Computed values

According to r²SCAN ΔSCF on r²SCAN+rVV10 geometries, a surface F atom (bonded to 2 Hf; 0.3 Å below the adsorbate-free surface's top heavy atom; one of 2 alike) beside intact adsorbed Si(OEt)4 on F-terminated m-HfO2(-111) (18.3 F nm⁻²) (0.76 nm⁻² coverage) (remark: its lab check passed, but had no case like this; the surface is metastable, as it has a lower form; a bond of the surface opens) has a F 1s binding energy (referenced to the vacuum level of the adsorbate-free surface, calibrated to one measured line) of 692.61 eV.